Calculated properties

trigonal CuScTe2 [P3m1] was studied in HSE06, where its calculated minimum direct energy gap equals 1.61 eV, its D_calc equals 5.74 g/cm3 and its E_hull (compound itself excluded from the hull) equals 32 meV/atom. Within an optimally tuned hybrid (PBE-based, with a spin-orbit correction), trigonal Hg3GaOF7 [P3m1] is found to have a calculated band gap indirectness (E_dir − Eg) from the optimally tuned hybrid of 0.03 eV. Within r2SCAN, CaPtSb [Pnma] is found to have an enthalpy of formation of -1.1 eV atom⁻¹. Within r2SCAN, orthorhombic LiGa2Te2Cl3 [Imm2] is found to have a D_calc of 3.65 g/cm3, an E_hull (compound itself excluded from the hull) of 62 meV/atom and an E_coh of 3.07 eV atom⁻¹.